Crystal	Symmetry	Case	Theory	Result
tetragonal Al₂Cu	I4/mmm	-	DFT-PBEsol	near-Fermi-level density of states (DOS, window half-width ≈ 0.2 eV) 0.364 states/eV per atom
hexagonal CrPI	P6̄m2	-	optB88-vdW	near-Fermi-level density of states (DOS, window half-width ≈ 0.2 eV) 0.719 states/eV per atom; spin polarisation near the Fermi level 97.77 %; largest atomic spin magnetic moment 4.002 Bohr magnetons
trigonal VSnSe₂S₂	P3m1	-	DFT-r2SCAN	near-Fermi-level density of states (DOS, window half-width ≈ 0.2 eV) 0.346 states/eV per atom; spin polarisation near the Fermi level 74.16 %; largest atomic spin magnetic moment 1.396 Bohr magnetons
Co6Pd	C2/m	-3% biaxial strain in the (100) plane, other dimensions held	DFT-PBEsol	near-Fermi-level density of states (DOS, window half-width ≈ 0.2 eV) 1.023 states/eV per atom; spin polarisation near the Fermi level -67.47 %; largest atomic spin magnetic moment 1.629 Bohr magnetons; average in-plane stress (tensile positive) -18.02 GPa
monoclinic ordered Ge₀.₇₅Sn₀.₂₅	P2/m	-	DFT-PBEsol	near-Fermi-level density of states (DOS, window half-width ≈ 0.2 eV) 0.097 states/eV per atom
Pb2NbSnO6	P4/mmm	-	DFT (LDA)	near-Fermi-level density of states (DOS, window half-width ≈ 0.2 eV) 0.336 states/eV per atom
orthorhombic NbTi₃Si₂Ge₂	Pmmm	-2% uniaxial strain along [001]	DFT-r2SCAN	near-Fermi-level density of states (DOS, window half-width ≈ 0.2 eV) 0.528 states/eV per atom; strain energy Es 2.691 meV per atom; σ_uniaxial (tensile > 0) -2.757 GPa
hexagonal close-packed zirconium	-	-	DFT-r2SCAN	near-Fermi-level density of states (DOS, window half-width ≈ 0.2 eV) 0.840 states/eV per atom